compound	space group	system	functional	remark	result
zincblende InP	-	hydrogen at an interstitial site adjacent to hydrogen at an interstitial site (H(i)–H(i)), charge 0, D2d symmetry, atom: one of the defect's two H, with 1 H as neighbours	r2SCAN	-	Einstein wavenumber ν̃_E in the stiffest direction with the remaining atoms held fixed 2969 cm-1; middle principal Einstein frequency of the atom with the rest of the lattice held fixed 647 cm-1; Einstein-oscillator wavenumber ν̃_E for one atom vibrating along its axis of smallest force constant in an otherwise rigid lattice 298 cm-1
fluorinated monoclinic ZrO2(-111) surface at a F coverage of 18.0 nm⁻²	-	reaction Zr(dmae)* + F* + Hdmae(g) → Zr(dmae)2* + HF(g) (dmae = 2-dimethylaminoethoxide) at a top Zr atom (originally bonded to 6 F; already out on the surface, 6.4 Å from its lattice site), on a reconstructed surface, cell area 1.33 nm²	ωB97M-V//r2SCAN+rVV10	not checked against measurements; includes a rearrangement of the surface; the surface has many rebuilt forms, and lower ones may exist; the surface is metastable, as it has a lower form	reaction energy ΔE for taking up the ligand -1.06 eV
WBr5 adsorbed on (112)-oriented, Si-terminated tetragonal WSi2 after predeposition of 14.5 Si atoms per nm²	-	surface cell area 1.24 nm²	RPBE//rev-vdW-DF2	the same calculation in rev-vdW-DF2 missed its lab check on clean surfaces; it may split as it lands; the search may have missed a lower arrangement of the layer	energy of adsorption (negative = exothermic) -1.50 eV; adsorption energy penalty vs. the clean surface (positive = weaker binding) 0.24 eV
bare (10-10) facet of hexagonal wurtzite ZnO	-	surface O atom (bonded to H and 3 Zn; level with the adsorbate-free surface's top heavy atom) beside reacted hexafluoroacetylacetone (enol) (split into C5HF6O2 (on Zn) and H (on O)), adsorption density 0.75 nm⁻²	HSE06 ΔSCF on r2SCAN+rVV10 geometries	its lab check passed, but had no case like this; other products may be lower	binding energy E_b of the oxygen 1s level with respect to the vacuum level of the surface without adsorbates (calibrated to one measured line) 537.69 eV; XPS chemical shift of O 1s from the substrate component 2.31 eV
amorphous 10:1:1 indium-gallium-zinc oxide	-	random atom, non-defective	HSE06 ΔSCF on r2SCAN geometries	not checked against measurements; a learned potential made the glass	Zn 2p chemical shift with respect to the average Zn 2p binding energy in the defect-free film, highest of 14 sites 0.43 eV; Zn 2p ΔBE spread (1σ over 14 sites) 0.27 eV; Zn 2p core-level shift (CLS) averaged over the 8 sites with 4 O as bonded neighbours and referenced to the mean Zn binding energy in the defect-free film 0.01 eV; Zn 2p core-level shift (CLS) averaged over the 6 sites with 5 O as bonded neighbours and referenced to the mean Zn binding energy in the defect-free film -0.12 eV
α-Al2O3	R-3c	C on O's site next to Zn on Al's site, charge -1, spin 1, about C1 symmetry, nucleus: Zn with 4 O at 1.95 to 2.16 Å and 1 C at 2.14 Å, part of the defect, 2.14 Å from the atom with the most spin	DD-PBE0 on HSE06 geometries	the isotropic part lacks core polarization	isotropic part of the zinc-67 hyperfine coupling 29.3 MHz; ⁶⁷Zn anisotropic hyperfine constant b (A∥ = a + 2b) 4.91 MHz
baddeleyite-type HfO2	-	scandium substitutional on hafnium adjacent to the oxygen vacancy (Sc(Hf)–V(O)), charge +2, spin 1/2, on the O site with 3 Hf at a mean 2.08 Å, about C1 symmetry, nucleus: O with 2 Hf at 2.04 to 2.16 Å and 1 Sc at 2.10 Å, 2.53 Å from the atom with the most spin	PBEsol on HSE06 geometries	-	¹⁷O Fermi contact term -14.7 MHz; ¹⁷O dipolar hyperfine coupling T (A∥ = a_iso + 2T) -24.0 MHz; e²qQ/h for ¹⁷O 1.94 MHz; N↑ − N↓ in the atom's Voronoi cell 0.155 electrons
vacant O site in amorphous SnO2	-	E_F at the CBM, referenced to ½O2	r2SCAN	a learned potential made the glass; not checked against measurements; some of its traps are shallow in r2SCAN, and may ionise in a larger cell; at some sites another trap is over 1 eV lower	standard deviation of the formation energy over sites, charge state 0 1.01 eV